DFT results

r²SCAN+U and HSE06 run on Ba2SrFe2O6 in I4/mmm finished: static dielectric constant = 17.5
DFT (r2SCAN) run on Cu2CdSiTeS3 in Cm finished: strongest infrared line = 454 cm-1, strongest infrared line's intensity = 603 km/mol, total infrared intensity = 2218 km/mol, highest polar longitudinal frequency = 505 cm-1
PBEsol+U run on Ca4RhO6 in R-3c (remark: without LO-TO splitting) finished: highest zone-center phonon frequency = 609 cm-1
HSE06+SOC run on Mg3TeSe2 in Cc, electrons finished: Seebeck coefficient at 300 K (doping 1e+18 per cm³) = -288 μV/K, Seebeck coefficient at 300 K (doping 1e+19 per cm³) = -116 μV/K, Seebeck coefficient at 300 K (doping 1e+20 per cm³) = -32 μV/K
DFT (r2SCAN) run on CsGdMo2O8 in P2/c, temp. 300 K finished: median speed (heat carriers along the best direction) = 1.3 km/s, median lifetime (heat carriers along the best direction) = 1.1 ps
hybrid DFT (HSE06) run on Y2O2Se in P-3m1 finished: electronic permittivity = 4.88, refractive index = 2.21, birefringence = 0.007, reflectance below the gap = 0.142, electronic polarisability = 11.6 Å³ per formula unit
r²SCAN+rVV10 run on Cu(C4H4N2)(SCN) in P21 finished: energy above hull = 309 meV/atom, cohesive energy = 4.85 eV/atom, density = 2.14 g/cm³
r²SCAN+rVV10 run on RbBSe3 in P21/c finished: nearest neighbours (B–Se) = 2.04 Å, nearest neighbours (Rb–Se) = 3.48 Å